First-principles data

NiPtO3 (R3c), temperature: 300 by hybrid DFT (HSE06) → share of the heat-carrying phonons' scattering that is by four-phonon collisions at 300 K by the Boltzmann equation in HSE06 2.3 %, free path beyond which half of the heat is carried at 300 K by the Boltzmann equation in HSE06 233.3 nm